First-principles data

MgSn2O3 (C2/m, #12) (-2% isotropic strain within the (001) plane) was studied in HSE06+D3, where its longest distance from Mg to its first shell of neighbours equals 2.001 Å and its strain normal to the (001) plane equals 0.259 %.

CaIn2SiO6 (Cc, #9) was studied in optPBE-vdW, where its calculated band gap equals 2.28 eV.

Within PET-OMAD-S (machine-learned potential), Mg2Sc2Pt3 (R-3m, #166) (+3% isotropic strain within the (0001) plane) is found to have an energy relative to the unstrained cell of 19.43 meV/atom and a mean in-plane stress, positive in tension of 5.528 GPa.

Mg2Hg6S5Se3 (P3m1, #156) (+1.2% isotropic strain within the (11-20) plane) was studied in DFT-HSE06, where its calculated smallest direct gap equals 0.334 eV.

Within DFT-PBEsol, Gd6Cu2ZnAg3 (I4mm, #107) is found to have a bulk modulus of 68 GPa.

Sc4SiS4 (Cc, #9) was studied in DFT-PBEsol, where its density of states within about 0.4 eV of the Fermi level equals 0.490 states/eV per atom.

Within GFN1-xTB (tight binding), NbW6 (C2/m) is found to have a lowest optical phonon at the zone centre (negative if imaginary) of 86.27 cm⁻¹.

CoAg (R-3m, #166) (-0.8% isotropic strain within the (0001) plane) was studied in DFT-HSE06 (remark: doubtful: the run may have ended in a false, metastable or unconverged electronic or spin state), where its net magnetic moment equals 1.01 μB/atom.

Within HSEsol, C8H9NSe (P-1, #2) (ε_biax = +1.5% in the (001) plane, all other strains zero) (remark: doubtful) is found to have a hole mass (harmonic mean over directions) of 1.602 m_e.

TiTaFeRh (F-43m, #216) was studied in r2SCAN+rVV10, where its net magnetic moment equals 0.40 μB/atom.

Rh2NiCuAl4 (Amm2, #38) was studied in DFT-PBEsol, where its bulk modulus equals 180 GPa.

BaSiO3 (Pm-3m, #221) (same cell size and shape as SrSiO3) was studied in MS2, where its calculated band gap equals 3.13 eV.

V6Ni3Pt (Amm2, #38) (at a pressure of 12 GPa) was studied in DFT-r2SCAN, where its change in volume equals -4.708 %.

TiSn3S8 (R-3m, #166) (+2% isotropic strain within the (11-20) plane) was studied in DFT-PBEsol, where its volume equals 22.8 Å³/atom.

Ta3Co2Mo4 (P-3m1, #164) was studied in optPBE-vdW, where its calculated band gap equals 0.00 eV.

NaHSe (P21/m) was studied in DFT-r2SCAN, where its volume equals 19.2 Å³/atom.